Simulation summary

With r2SCAN, we obtain for CrGe₂ (I4/mcm, tetragonal) a magnetization M of 0.00 μB/atom.

With r2SCAN, we obtain for Ti₂Os (P-3m1, trigonal) a magnetization M of 0.00 μB/atom.

Calculations on SnGe₅ (P-1, triclinic) with r²SCAN+rVV10 yield a magnetization M of 0.00 μB/atom.

With r²SCAN+rVV10, we obtain for Hg2TeS (I-42d) a magnetization M of 0.00 μB/atom.

Calculations on Li8Ba3Ca3Si4N12 (C2/m) with r²SCAN+rVV10 yield a magnetization M of 0.00 μB/atom.

Calculations on BaSrTe₂ (P4/mmm, tetragonal) with r²SCAN+rVV10 yield a magnetization M of 0.00 μB/atom.

Calculations on Pb₃WN₄ (R3m, rhombohedral) with HSE06 yield a magnetization M of 0.00 μB/atom.

Calculations on Mg4ZnO5 (I4/m) with HSE06 yield a magnetization M of 0.00 μB/atom.

Calculations on KSbO₃ (R-3, rhombohedral) with PBE0 yield a magnetization M of 0.00 μB/atom.

Calculations on Pa3Co20B6 (Fm-3m) with r2SCAN yield a magnetization M of 0.60 μB/atom.

With r2SCAN, we obtain for CoAl₃ (Pnma, orthorhombic) a magnetization M of 0.00 μB/atom.

Calculations on Gd3Be2AlO8 (P21/c) with r2SCAN (remark: the magnetic order is undecided) yield a magnetization M of 0.00 μB/atom.

With r²SCAN+rVV10, we obtain for BaB₂O₄ (Pbcn, orthorhombic) a magnetization M of 0.00 μB/atom.

With r²SCAN+rVV10, we obtain for La₂ZrBe₄ (R-3m, rhombohedral) a magnetization M of 0.00 μB/atom.

With r2SCAN, we obtain for Co₈Se₃S₁₃ (R3, rhombohedral) a magnetization M of 0.33 μB/atom.

With r2SCAN, we obtain for GeSi3H2Cl2 (Pm) a magnetization M of 0.00 μB/atom.

Calculations on CdZnGe₂O₆ (R-3, rhombohedral) with r2SCAN yield a magnetization M of 0.00 μB/atom.

With r2SCAN, we obtain for ReB3 (P-3m1) a magnetization M of 0.00 μB/atom.

Calculations on SrY₂Te₄ (Pnma, orthorhombic) with r²SCAN+rVV10 yield a magnetization M of 0.00 μB/atom.

Calculations on Nb₄O₅ (P4₂/nmc, tetragonal) with r²SCAN+rVV10 yield a magnetization M of 0.00 μB/atom.

Calculations on Ni₈Cd₂Zn₅Al₂ (I4/mmm, tetragonal) with r2SCAN yield a magnetization M of 0.00 μB/atom.

Calculations on Fe7N2 (C2221) with r2SCAN yield a magnetization M of 0.00 μB/atom.

With r²SCAN+rVV10, we obtain for La₂PbSb₃Se₂ (C2/m, monoclinic) a magnetization M of 0.00 μB/atom.

Calculations on CdB₂O₄ (Pccn, orthorhombic) with HSE06 yield a magnetization M of 0.00 μB/atom.

With r2SCAN, we obtain for GdY7Si8O28 (P2) (remark: the magnetic order is undecided) a magnetization M of 0.16 μB/atom.

Calculations on Li₃AsSe₄ (I-42m, tetragonal) with r²SCANh yield a magnetization M of 0.00 μB/atom.

Calculations on Cr₂VBO₆ (Pna2₁, orthorhombic) with r2SCAN yield a magnetization M of 0.00 μB/atom.

With r²SCAN+U, we obtain for Mg₂V₂O₇ (C2/m, monoclinic) a magnetization M of 0.00 μB/atom.

With r2SCAN, we obtain for α-NaAlO₂ a magnetization M of 0.00 μB/atom.

With HSE06, we obtain for NaLiCaSiTe₄ (P2₁/m, monoclinic) a magnetization M of 0.00 μB/atom.

Calculations on YThBe₂Si₂ (P-3m1, trigonal) with r2SCAN yield a magnetization M of 0.00 μB/atom.

With r2SCAN, we obtain for YMgAu₂Sn₂ (P-4m2, tetragonal) a magnetization M of 0.00 μB/atom.